Calculated properties

| compound | symmetry | experiment | theory | result |
|---|---|---|---|---|
| rock-salt CaS | Fm-3m | formation enthalpy = -482 kJ/mol (cubic) | r2SCAN+rVV10 | formation energy per atom -2.48 eV atom⁻¹ |
| LiV$_{3}$O$_{8}$ | P2$_{1}$/m | - | PBEsol, harmonic, on the crystal relaxed again in that | highest Γ phonon frequency (with NAC) 1041 cm⁻¹ |